Computed values

HSE12s predicts that InGaSe₂ (P-1) has a direction-averaged hole mass mh (harmonic mean) of 0.274 m_e.
DFT-HSE06 gives K4SnPbSe2Te2 (Pm) a direction-averaged hole mass mh (harmonic mean) of 0.540 m_e and a mixing energy relative to K₂PbSeTe and K₂SnSeTe in the P21/m structure of -0.760 meV per atom.
DFT-r2SCAN gives HgZnSe₂ (I-42d) a direction-averaged hole mass mh (harmonic mean) of 0.141 m_e.
MGGAC predicts that ScGeBiTe₄ (R3m) has a direction-averaged hole mass mh (harmonic mean) of 0.283 m_e.
DFT-r2SCAN gives HfZrMo2O10 (P-1) (remark: doubtful) a direction-averaged hole mass mh (harmonic mean) of 0.627 m_e.
PBEsol+D3(BJ) predicts that a sheet of AlGeTe3 (P-31m) (2 layers) has a direction-averaged hole mass mh (harmonic mean) of 0.219 m_e.
DFT-PBEsol predicts that Ba₄Cu₈Te₃Se₅ (Pm) has a direction-averaged hole mass mh (harmonic mean) of 0.265 m_e and a mixing energy relative to BaCu₂Te₂ and BaCu₂Se₂ in the Pnma structure of 19.52 meV per atom.
DFT-r2SCAN predicts that ScIn₃AlN₅ (Imm2) has a direction-averaged hole mass mh (harmonic mean) of 0.732 m_e.
rVV10 gives an ultrathin sheet of PbGeI₄ (C2/m) (4 monolayers) (remark: doubtful) a direction-averaged hole mass mh (harmonic mean) of 4.281 m_e.
DFT-PBEsol predicts that Na₃LiBe₄Sb₄ (I4mm) has a direction-averaged hole mass mh (harmonic mean) of 0.238 m_e, a Hill shear modulus of 18.13 GPa, an E_Hill of 46.04 GPa, an ω_max(Γ) of the simulation cell of 475.2 1/cm, a mixing energy relative to NaBeSb and LiBeSb in the P4/nmm structure of 9.965 meV per atom and an isotropic Poisson ratio (VRH) of 0.270.
DFT-r2SCAN predicts that ScAlTa₂O₈ (Cmmm) has a direction-averaged hole mass mh (harmonic mean) of 1.953 m_e.
rSCAN gives Ca9TeSe2C9 (P-62m) a direction-averaged hole mass mh (harmonic mean) of 0.574 m_e, a median ħω of optical transitions of 5.413 eV and a mixing energy relative to Ca₃SeC₃ and Ca₃TeC₃ in the P-6m2 structure of 2.527 meV per atom.
rVV10 predicts that Ag₂WSe₄ (I-42m) has a direction-averaged hole mass mh (harmonic mean) of 0.745 m_e, a Hill shear modulus of 13.32 GPa, an E_Hill of 33.89 GPa, an elastic constant C11 of 63.24 GPa and an elastic constant C12 of 13.37 GPa.
r²SCAN+rVV10 predicts that SnSeCNF (Pnma) (remark: doubtful) has a direction-averaged hole mass mh (harmonic mean) of 1.060 m_e.
DFT-r2SCAN gives Sr2Sc2O5 (C2/m) a direction-averaged hole mass mh (harmonic mean) of 1.456 m_e.
DFT (LDA) gives CdZnSiGeAs4 (I-4) a direction-averaged hole mass mh (harmonic mean) of 0.081 m_e, a Hill shear modulus of 36.00 GPa, an E_Hill of 92.38 GPa, an elastic constant C11 of 105.3 GPa, an elastic constant C12 of 53.93 GPa and an elastic constant C13 of 55.41 GPa.
DFT-r2SCAN predicts that Zr4Pd3PtSnGeSi2 (Cm) has a direction-averaged hole mass mh (harmonic mean) of 0.527 m_e and a mixing energy relative to Zr₄Pt₄SnGeSi₂ and Zr₄Pd₄SnGeSi₂ in the Pm structure of 0.790 meV per atom.
r²SCAN+D3(BJ) predicts that an ultrathin sheet of Bi₂Sb₄S₃Te₆ (Cm) (1 monolayer) has a direction-averaged hole mass mh (harmonic mean) of 0.255 m_e.
TASK gives CaMgSi2P4 (I-4) a direction-averaged hole mass mh (harmonic mean) of 0.580 m_e.
r²SCAN+rVV10 predicts that Bi3SbP4S4 (P1) has a direction-averaged hole mass mh (harmonic mean) of 0.349 m_e.
DFT-r2SCAN predicts that SrCd2PbTe4 (P2/m) (remark: doubtful: the gap is so narrow that the bands may be inverted) has a direction-averaged hole mass mh (harmonic mean) of 0.286 m_e.
mBEEF gives B₈P₂As₂BiSb₃ (Pm) a direction-averaged hole mass mh (harmonic mean) of 0.247 m_e.
DFT-r2SCAN gives Ga₂AlP₂Sb (Imm2) (remark: doubtful) a direction-averaged hole mass mh (harmonic mean) of 0.217 m_e.
DFT-PBEsol predicts that La3Al5SnO14 (P321) has a direction-averaged hole mass mh (harmonic mean) of 2.856 m_e.
DFT-r2SCAN gives Ba4Hg2AsP3 (Cm) a direction-averaged hole mass mh (harmonic mean) of 0.312 m_e and a mixing energy relative to Ba₂HgAs₂ and Ba₂HgP₂ in the Cmc21 structure of -1.129 meV per atom.
TM predicts that Ca₃HfTi₂Ir₃Ga₃ (Imm2) has a direction-averaged hole mass mh (harmonic mean) of 0.892 m_e.
r²SCAN+rVV10 predicts that a sheet of Po2Bi2S (R-3m) (2 layers) has a direction-averaged hole mass mh (harmonic mean) of 0.234 m_e.
DFT (LDA) gives Mo₂S₂SeTe (Pm) a direction-averaged hole mass mh (harmonic mean) of 1.132 m_e.
rev-vdW-DF2 gives an ultrathin sheet of NaCN₄H₃O (Pmma) (1 monolayer) (remark: doubtful) a direction-averaged hole mass mh (harmonic mean) of 1.990 m_e.
vdW-DF-cx predicts that InGaWO₆ (P-42₁m) has a direction-averaged hole mass mh (harmonic mean) of 1.884 m_e.
rVV10 gives an ultrathin sheet of SnTeS₄ (C2/m) (5 monolayers) (remark: doubtful) a direction-averaged hole mass mh (harmonic mean) of 0.595 m_e.
r²SCAN+D3(BJ) gives an ultrathin sheet of SnS₂ (R-3m) (2 monolayers) a direction-averaged hole mass mh (harmonic mean) of 0.462 m_e.